Simulation summary

r2SCAN ΔSCF predicts that a Zn atom (neighbours O at 1.90 and 2.03 Å; H at 1.57 and 1.91 Å; nearest metal Ga at 3.01 Å; 1.57 Å from the defect) at an O vacancy holding two H (charge 0; as two H on metals; the missing O was bonded to 1 In, 1 Ga and 1 Zn; nearest metals Ga at 1.7 Å, Zn at 1.8 Å, In at 2.7 Å, Zn at 2.8 Å and In at 3.5 Å) in amorphous InGaZnO4 of low density (5.24 g/cm³) (remark: not checked against measurements; a learned potential made the glass) has a ΔBE(Zn 2p) relative to the Zn mean in the defect-free film of 0.14 eV.